Ti3Cu5 (P4/mmm) by EAM (force field) (remark: doubtful: it relaxed to a cell whose proportions differ from the given one's by over 8%) -> elastic constant C44 79.92 GPa, Poisson's ratio (Hill) 0.371
Hf₄MoN₄ (I4/m, #87) by PET-MAD-S 1.6 (machine-learned potential) -> elastic constant C44 120.4 GPa, Poisson's ratio (Hill) 0.282, polycrystalline P-wave velocity 5.499 km/s, polycrystalline transverse sound velocity 3.029 km/s, ΘD (elastic) 434.6 K
TaCu (Pm3̄m, #221) by GGA-PBEsol -> elastic constant C44 74.48 GPa, Poisson's ratio (Hill) 0.410
Ta2Mn4GeSi (P4/mmm) by PET-OMat-S (machine-learned potential) -> elastic constant C44 78.29 GPa, Poisson's ratio (Hill) 0.315, polycrystalline P-wave velocity 5.671 km/s, polycrystalline transverse sound velocity 2.945 km/s, ΘD (elastic) 415.6 K
Be₂Mg₃Se₂Te₃ (R3m, #160) by PET-OMat-S (machine-learned potential) -> elastic constant C44 14.86 GPa, Poisson's ratio (Hill) 0.321, polycrystalline P-wave velocity 4.129 km/s, polycrystalline transverse sound velocity 2.122 km/s, ΘD (elastic) 236.2 K
Ti₄PbC₂Se (P6̄m2, #187) by PET-OMat-S (machine-learned potential) -> elastic constant C44 88.71 GPa, Poisson's ratio (Hill) 0.219, polycrystalline P-wave velocity 6.008 km/s, polycrystalline transverse sound velocity 3.603 km/s, ΘD (elastic) 484.7 K
Rh2Mg2Sn (P-3m1) by HSE -> elastic constant C44 35.41 GPa, Poisson's ratio (Hill) 0.320, polycrystalline P-wave velocity 4.905 km/s, polycrystalline transverse sound velocity 2.523 km/s, ΘD (elastic) 319.6 K
Ru₁₂Al₂In (I4/m, #87) by PET-OMat-S (machine-learned potential) -> elastic constant C44 97.25 GPa, Poisson's ratio (Hill) 0.334, polycrystalline P-wave velocity 5.640 km/s, polycrystalline transverse sound velocity 2.816 km/s, ΘD (elastic) 387.4 K
Sc₂CoIn₈ (P4/mmm, #123) by MACE-MPA-0 (machine-learned potential) -> elastic constant C44 26.83 GPa, Poisson's ratio (Hill) 0.310, polycrystalline P-wave velocity 3.769 km/s, polycrystalline transverse sound velocity 1.978 km/s, ΘD (elastic) 234.1 K
Sc₂FeAl₄Ga₂ (I4/mmm, #139) by SevenNet-l3i5 (machine-learned potential) -> elastic constant C44 16.29 GPa, Poisson's ratio (Hill) 0.358, polycrystalline P-wave velocity 5.609 km/s, polycrystalline transverse sound velocity 2.634 km/s, ΘD (elastic) 341.9 K
Ta₆Al₇ (R3̄m, #166) by EAM (force field) -> elastic constant C44 31.33 GPa, Poisson's ratio (Hill) 0.377, polycrystalline P-wave velocity 4.287 km/s, polycrystalline transverse sound velocity 1.904 km/s, ΘD (elastic) 246.3 K
In₄B₂As₅Sb (P3m1, #156) by GGA-PBEsol -> elastic constant C44 20.42 GPa, Poisson's ratio (Hill) 0.344, Vickers hardness (empirical model) 3.202 GPa, polycrystalline P-wave velocity 3.984 km/s, polycrystalline transverse sound velocity 1.944 km/s, ΘD (elastic) 225.1 K
Hf₄WMn₅ (P4/mmm, #123) by r²SCAN (remark: doubtful: the cells may be in different spin or electronic states, so their differences needn't come from the stated change) -> elastic constant C44 66.46 GPa
MgAg₅P (P4/mmm, #123) by SevenNet-l3i5 (machine-learned potential) -> elastic constant C44 17.92 GPa, Poisson's ratio (Hill) 0.390, polycrystalline P-wave velocity 3.707 km/s, polycrystalline transverse sound velocity 1.577 km/s, ΘD (elastic) 200.3 K
MnAl₂GeO₆ (R3, #146) by MACE-MPA-0 (machine-learned potential) -> elastic constant C44 77.81 GPa, Poisson's ratio (Hill) 0.302, polycrystalline P-wave velocity 8.300 km/s, polycrystalline transverse sound velocity 4.417 km/s, ΘD (elastic) 686.1 K
BaPd2Si (P63/mmc) by PET-OMAD-S (machine-learned potential) -> elastic constant C44 13.14 GPa, Poisson's ratio (Hill) 0.357, polycrystalline P-wave velocity 3.660 km/s, polycrystalline transverse sound velocity 1.728 km/s, ΘD (elastic) 206.2 K
Na5PO4Te (P4/nmm) by MACE-MPA-0 (machine-learned potential) -> elastic constant C44 19.19 GPa, Poisson's ratio (Hill) 0.283, polycrystalline P-wave velocity 4.511 km/s, polycrystalline transverse sound velocity 2.480 km/s, ΘD (elastic) 307.1 K
Ta₃Pd₂PtIn₃ (P6̄2m, #189) by MACE-MPA-0 (machine-learned potential) -> elastic constant C44 50.12 GPa, Poisson's ratio (Hill) 0.374, polycrystalline P-wave velocity 4.005 km/s, polycrystalline transverse sound velocity 1.796 km/s, ΘD (elastic) 231.4 K
Pb₉SnBi₂ (P4/mmm, #123) by PET-OMat-S (machine-learned potential) -> elastic constant C44 7.81 GPa, Poisson's ratio (Hill) 0.414, polycrystalline P-wave velocity 2.226 km/s, polycrystalline transverse sound velocity 0.852 km/s, ΘD (elastic) 90.79 K
CoNiCu₂ (P6̄m2, #187) by SevenNet-l3i5 (machine-learned potential) -> elastic constant C44 44.78 GPa, Poisson's ratio (Hill) 0.356, polycrystalline P-wave velocity 5.484 km/s, polycrystalline transverse sound velocity 2.592 km/s, ΘD (elastic) 386.0 K
ordered Sr₂.₅Ca₀.₅Al₂ (P4/mmm, #123) by PET-OMat-S (machine-learned potential) -> elastic constant C44 21.16 GPa, Poisson's ratio (Hill) 0.246, polycrystalline P-wave velocity 3.759 km/s, polycrystalline transverse sound velocity 2.182 km/s, ΘD (elastic) 221.8 K
MgNiN (P4/mmm, #123) by MACE-MPA-0 (machine-learned potential) -> elastic constant C44 28.41 GPa, Poisson's ratio (Hill) 0.296, polycrystalline P-wave velocity 6.542 km/s, polycrystalline transverse sound velocity 3.521 km/s, ΘD (elastic) 515.3 K
LaAu₂PdGa₂ (P3̄m1, #164) by PET-OMat-S (machine-learned potential) -> elastic constant C44 22.18 GPa, Poisson's ratio (Hill) 0.389, polycrystalline P-wave velocity 3.314 km/s, polycrystalline transverse sound velocity 1.411 km/s, ΘD (elastic) 174.3 K
CaBPO5 (P3221) by MACE-MPA-0 (machine-learned potential) -> elastic constant C44 45.67 GPa, Poisson's ratio (Hill) 0.268, polycrystalline P-wave velocity 7.510 km/s, polycrystalline transverse sound velocity 4.226 km/s, ΘD (elastic) 629.5 K
ScRuCuSn (F4̄3m, #216) by r²SCAN -> elastic constant C44 69.33 GPa, Poisson's ratio (Hill) 0.370, polycrystalline P-wave velocity 4.896 km/s, polycrystalline transverse sound velocity 2.224 km/s, ΘD (elastic) 294.1 K
ZnInAsSe (R3m) by GGA-PBEsol -> elastic constant C44 22.88 GPa, median optical transition energy 3.422 eV, Poisson's ratio (Hill) 0.303, polycrystalline P-wave velocity 4.121 km/s, polycrystalline transverse sound velocity 2.190 km/s, ΘD (elastic) 247.5 K
Hg₃Zn₃S₄Te₂ (P3m1, #156) by PET-OMat-S (machine-learned potential) -> elastic constant C44 12.08 GPa, Poisson's ratio (Hill) 0.357, polycrystalline P-wave velocity 3.256 km/s, polycrystalline transverse sound velocity 1.534 km/s, ΘD (elastic) 172.8 K
FeNi₅ (P6̄2m, #189) by PET-OMat-S (machine-learned potential) -> elastic constant C44 69.14 GPa, Poisson's ratio (Hill) 0.295, polycrystalline P-wave velocity 5.757 km/s, polycrystalline transverse sound velocity 3.105 km/s, ΘD (elastic) 465.1 K
RhGa₂Al₆ (P6̄2m, #189) by PET-OMat-S (machine-learned potential) -> elastic constant C44 27.17 GPa, Poisson's ratio (Hill) 0.337, polycrystalline P-wave velocity 5.275 km/s, polycrystalline transverse sound velocity 2.615 km/s, ΘD (elastic) 342.0 K
LuRh₂Ni (P4/mmm, #123) by PET-OMat-S (machine-learned potential) -> elastic constant C44 92.63 GPa, Poisson's ratio (Hill) 0.316, polycrystalline P-wave velocity 4.496 km/s, polycrystalline transverse sound velocity 2.331 km/s, ΘD (elastic) 313.3 K
TiMo₂S₂Se₄ (P3m1, #156), at 0.5 GPa by r2SCAN+rVV10 -> elastic constant C44 19.36 GPa, Poisson's ratio (Hill) 0.218
ZrPd2Ga (P63/mmc) by PET-MAD-S 1.6 (machine-learned potential) -> elastic constant C44 41.41 GPa, Poisson's ratio (Hill) 0.347, polycrystalline P-wave velocity 4.893 km/s, polycrystalline transverse sound velocity 2.365 km/s, ΘD (elastic) 307.8 K